Simulation summary

DFT-r2SCAN predicts that Rh2Sb [Pnma] has a formation energy per atom of -0.37 eV per atom. r2SCAN+U+rVV10 predicts that Tl4Fe3Cl12 [I4/mmm, #139] has a formation energy per atom of -1.14 eV per atom.